Calculated properties

adsorbed AlCl3 on clean GaSb(110), molecular adsorption, coverage 0.63 nm⁻² | rev-vdW-DF2//r²SCAN+rVV10 (remark: the same calculation in r2SCAN+rVV10 missed its lab check; counts from the monomer, though the vapour can be largely dimers) | adsorption energy, defined as E(adsorbate/surface) − E(surface) − E(free adsorbate): -1.60 eV
BCl3 adsorbed on hydroxylated wurtzite ZnO(0001) with 5.6 bridging OH per nm², molecular adsorption, coverage 0.92 nm⁻² | rev-vdW-DF2//r²SCAN+rVV10 (remark: not checked against measurements; the slab has an unscreened polarization field; at best metastable, as a reacted form is lower in r2SCAN+rVV10; a bond of the surface opens) | adsorption energy, defined as E(adsorbate/surface) − E(surface) − E(free adsorbate): -2.50 eV
acetylacetone (enol) adsorbed on Ge(100)-(2×1), with one Cl on each dimer atom, molecular adsorption, coverage 0.78 nm⁻² | r²SCAN+rVV10 (remark: not checked against measurements) | adsorption energy, defined as E(adsorbate/surface) − E(surface) − E(free adsorbate): -0.39 eV
H2S precursor or reactant on an unpassivated monoclinic HfO2(001) surface, molecular adsorption, coverage 0.95 nm⁻² | r²SCAN+rVV10 (remark: not checked against measurements; the surface is metastable, as it has a lower form; at best metastable, as a reacted form is lower in r2SCAN+rVV10) | adsorption energy, defined as E(adsorbate/surface) − E(surface) − E(free adsorbate): -1.07 eV
Si(OEt)4 adsorbed on α-cristobalite SiO2(101) with 4.9 single silanols per nm², molecular adsorption, coverage 0.61 nm⁻² | rev-vdW-DF2//r²SCAN+rVV10 (remark: the same calculation in r2SCAN+rVV10 missed its lab check) | adsorption energy, defined as E(adsorbate/surface) − E(surface) − E(free adsorbate): -1.23 eV
NbBr5 adsorbed on the Si-terminated NbSi2(10-12) surface | rev-vdW-DF2 (remark: this method missed its lab check; some starts fell apart, so it may be short-lived) | energy of adsorption (negative = exothermic): -2.90 eV | formation energy, ΔE_form, using solid Nb, HBr gas and H2 gas as references: -6.55 eV
adsorbed HCOOH on hydroxylated bixbyite-type Y2O3(111), 3.1 bridging OH/nm², molecular adsorption, coverage 0.52 nm⁻² | HSE06-D3//r²SCAN+rVV10 (remark: not checked against measurements; at best metastable, as a reacted form is lower in r2SCAN+rVV10) | adsorption energy, defined as E(adsorbate/surface) − E(surface) − E(free adsorbate): -1.53 eV
VOCl3 adsorbed on bare Cu(111), coverage 1.14 per nm², intact | r²SCAN+rVV10 (remark: this method missed its lab check) | adsorption energy, defined as E(adsorbate/surface) − E(surface) − E(free adsorbate): -1.86 eV
NH3 on β-Si3N4(0001) with 6.0 H atoms bonded to surface Si and 6.0 NH groups per nm², molecular adsorption, coverage 0.67 nm⁻² | RPBE-D3//r²SCAN+rVV10 (remark: not checked against measurements) | adsorption energy, defined as E(adsorbate/surface) − E(surface) − E(free adsorbate): -0.36 eV
OH on the bare (010) surface of orthorhombic NiSi (Pnma, b the shortest lattice parameter), molecular adsorption, coverage 0.89 nm⁻² | RPA@PBEsol//r²SCAN+rVV10 (remark: not checked against measurements; the thin slab distorts; the surface is metastable, as it has a lower form) | adsorption energy, defined as E(adsorbate/surface) − E(surface) − E(free adsorbate): -4.07 eV
H2O on a Si(100)-(2×1) slab whose dimers each hold one OH and one H, with all OH on the same side of the row, molecular adsorption, coverage 0.85 nm⁻² | RPA@PBEsol//r²SCAN+rVV10 (remark: not checked against measurements) | adsorption energy, defined as E(adsorbate/surface) − E(surface) − E(free adsorbate): -0.53 eV
Si(nPr)(OMe)3 adsorbed on hydroxylated anatase TiO2(001), with 4.7 terminal OH per nm², coverage 0.78 per nm², intact | HSE06-D3//r²SCAN+rVV10 (remark: not checked against measurements; the real surface's reconstruction is left out) | adsorption energy, defined as E(adsorbate/surface) − E(surface) − E(free adsorbate): -1.70 eV
adsorbed HBr on clean GaN(10-10), molecular adsorption, coverage 1.01 nm⁻² | RPBE-D3//r²SCAN+rVV10 (remark: not checked against measurements; at best metastable, as a reacted form is lower in r2SCAN+rVV10) | adsorption energy, defined as E(adsorbate/surface) − E(surface) − E(free adsorbate): -0.54 eV
IrCl(CO)3 on Ir(111) | RPBE//rev-vdW-DF2 (remark: the same calculation in rev-vdW-DF2 missed its lab check) | energy of adsorption (negative = exothermic): -1.56 eV | formation energy E_f with respect to solid iridium and gaseous CH4, H2O, HCl and H2: 4.56 eV
Al(Me-amd)I2 on NiAl(110) terminated by both Al and Ni, Me-amd: N,N'-dimethylacetamidinate | RPBE//rev-vdW-DF2 (remark: the same calculation in rev-vdW-DF2 missed its lab check; some starts fell apart, so it may be short-lived) | energy of adsorption (negative = exothermic): 0.22 eV | formation energy E_f with respect to solid aluminum and gaseous CH4, NH3, HI and H2: 2.44 eV
RuO4 precursor or reactant on a fluorinated α-Al2O3(0001) surface with 15.3 bridging fluorine atoms per nm², molecular adsorption, coverage 0.73 nm⁻² | RPBE-D3//r²SCAN+rVV10 (remark: not checked against measurements) | adsorption energy, defined as E(adsorbate/surface) − E(surface) − E(free adsorbate): -0.32 eV
SiI4 adsorbed on Ni-terminated δ-Ni2Si(100) (axes b < a < c) | optB88-vdW//rev-vdW-DF2 (remark: the same calculation in rev-vdW-DF2 missed its lab check; some starts fell apart, so it may be short-lived) | energy of adsorption (negative = exothermic): -2.04 eV | E_f [HI(g)/SiH4(g)/H2(g) reference]: -4.78 eV
CoCp(CO)2 adsorbed on Co/Si-terminated CoSi2(110) | RPBE//rev-vdW-DF2 (remark: the same calculation in rev-vdW-DF2 missed its lab check) | energy of adsorption (negative = exothermic): -0.28 eV | formation energy relative to Co(s), CH4(g), H2O(g) and H2(g): 10.17 eV
Mo2N(001) slab (β phase, Mo/N termination) with C6H6 adsorbed | r²SCAN+rVV10//rev-vdW-DF2 (remark: the same calculation in rev-vdW-DF2 missed its lab check) | energy of adsorption (negative = exothermic): -2.86 eV | formation energy w.r.t. CH4(g) + H2(g): 4.41 eV
CH2F2 on NH-covered TiN(111) (θ = 1 ML NH, next-layer N sites), molecular adsorption, coverage 1.08 nm⁻² | rev-vdW-DF2 (remark: not checked against measurements; an idealized termination) | adsorption energy, defined as E(adsorbate/surface) − E(surface) − E(free adsorbate): -0.21 eV
SiH3 adsorbed on bare Co(0001), coverage 1.19 per nm², intact | RPBE (remark: the same calculation in r2SCAN+rVV10 missed its lab check) | adsorption energy, defined as E(adsorbate/surface) − E(surface) − E(free adsorbate): -2.57 eV
cyclo[CH(SiH3)CHCHCHCH] adsorbed on Si/Ti-terminated C54-TiSi2(131) (axes a < b < c) | r²SCAN+rVV10//rev-vdW-DF2 (remark: the same calculation in rev-vdW-DF2 missed its lab check) | energy of adsorption (negative = exothermic): -2.48 eV | E_f [SiH4(g)/CH4(g)/H2(g) reference]: 4.29 eV
HfCp2Cl2 adsorbed on bare Ru(0001), coverage 0.99 per nm², intact | r²SCAN+rVV10 (remark: this method missed its lab check; at best metastable, as a reacted form is lower in r2SCAN+rVV10) | adsorption energy, defined as E(adsorbate/surface) − E(surface) − E(free adsorbate): -2.13 eV
SiH3(NMe2) adsorbed on bare Cu2O(111), molecular adsorption, coverage 0.81 nm⁻² | r²SCAN+rVV10 (remark: not checked against measurements; at best metastable, as a reacted form is lower in r2SCAN+rVV10) | adsorption energy, defined as E(adsorbate/surface) − E(surface) − E(free adsorbate): -1.67 eV
atomic Cl adsorbed on 4H-SiC(0001), with one H on each top Si atom, surface concentration 1.02E14 cm-2 | ωB97M-V//r²SCAN+rVV10 (remark: not checked against measurements; at best metastable, as a reacted form is lower in r2SCAN+rVV10; a bond of the surface opens) | adsorption energy, defined as E(adsorbate/surface) − E(surface) − E(free adsorbate): 0.38 eV | energy of adsorption from half an isolated Cl2 molecule: 1.63 eV
Sn(NMe2)4 adsorbed on Si0.5Ge0.5(100)-(2×1), with one H on each dimer atom, coverage 0.82 per nm², intact | RPBE-D3//r²SCAN+rVV10 (remark: not checked against measurements; one random arrangement of the alloy; at best metastable, as a reacted form is lower in r2SCAN+rVV10) | adsorption energy, defined as E(adsorbate/surface) − E(surface) − E(free adsorbate): -0.61 eV
SiMe3(NMe2) adsorbed on bare hexagonal La2O3(0001), molecular adsorption, coverage 0.83 nm⁻² | HSE06-D3//r²SCAN+rVV10 (remark: not checked against measurements) | adsorption energy, defined as E(adsorbate/surface) − E(surface) − E(free adsorbate): -1.20 eV
HfBr4 adsorbed on the Si-terminated HfSi(210) surface (b < c < a) | rev-vdW-DF2 (remark: this method missed its lab check) | energy of adsorption (negative = exothermic): -2.81 eV | formation energy, ΔE_form, using solid Hf, HBr gas and H2 gas as references: -8.33 eV
Mo(N(CH3)2)4 adsorbed on Mo(110) precovered with 4.6 H per nm², A = 1.75 nm² | optB88-vdW//rev-vdW-DF2 (remark: the same calculation in rev-vdW-DF2 missed its lab check on clean surfaces) | energy of adsorption (negative = exothermic): -3.80 eV
CH3NC(CH3)NCH2 on the mixed aluminum/rhodium-terminated RhAl (110) surface | optB88-vdW//rev-vdW-DF2 (remark: the same calculation in rev-vdW-DF2 missed its lab check) | energy of adsorption (negative = exothermic): -2.60 eV | E_f [CH4(g)/NH3(g)/H2(g) reference]: 3.43 eV
adsorbed Al(CH3)3 on an Al3Sc(111) surface terminated by aluminum and scandium and already carrying 2.5 acetylacetonate ligands per square nanometer, 2.03 nm² cell, acac: acetylacetonate | optB88-vdW//rev-vdW-DF2 (remark: the same calculation in rev-vdW-DF2 missed its lab check on clean surfaces; the layer rearranges into a higher form than its reference, and a lower one may exist) | energy of adsorption (negative = exothermic): -0.97 eV
CH2NH on the mixed aluminum/iridium-terminated IrAl (110) surface | RPBE//rev-vdW-DF2 (remark: the same calculation in rev-vdW-DF2 missed its lab check) | energy of adsorption (negative = exothermic): -0.83 eV | E_f [CH4(g)/NH3(g)/H2(g) reference]: 1.63 eV